Computed values

- cubic AlOs (Pm-3m), iron replacing aluminum: DFT (r2SCAN) Bader charge on Fe 0.62 e, magnetic moment on the Fe atom 2.58 Bohr magnetons, Ω_rel -1.3 Å^3, closest Fe-Os contact 2.56 Å, closest Fe-Al contact 3.01 Å